Simulation summary

## lone copper adatom at a B step on Cu(111) whose edge has antimony in every second site
r2SCAN+rVV10 results
remark: this method missed its lab check on metal adatoms; the adatom is metastable, as it's lower once it enters or rearranges the surface; the added element's arrangement is assumed
E_ads at the step foot (vs. free atom, negative = bound): -3.618 eV

## a single Ir adatom at a B step (with a triangular microfacet) of Ru(0001)
RPBE results
remark: the same calculation in r2SCAN+rVV10 missed its lab check on metal adatoms
E_ads at the step foot (vs. free atom, negative = bound): -6.008 eV

## single W atom adsorbed at the B step edge (triangular microfacet) of Rh(111)
GGA-PBEsol results
remark: the same calculation in r2SCAN+rVV10 missed its lab check on metal adatoms; the adatom is metastable, as it's lower once it enters or rearranges the surface
E_ads at the step foot (vs. free atom, negative = bound): -8.397 eV

## Ir/Ir(111), single adatom at an A-type step
RPBE results
remark: the same calculation in r2SCAN+rVV10 missed its lab check on metal adatoms
E_ads at the step foot (vs. free atom, negative = bound): -6.171 eV

## W adatom at a close-packed Mo(110) step
r2SCAN+rVV10 results
remark: this method missed its lab check on metal adatoms; the slab's magnetism may be an artefact
E_ads at the step foot (vs. free atom, negative = bound): -7.143 eV

## Cu adatom at a close-packed Al(100) step
RPBE results
remark: the same calculation in r2SCAN+rVV10 missed its lab check on metal adatoms
E_ads at the step foot (vs. free atom, negative = bound): -3.161 eV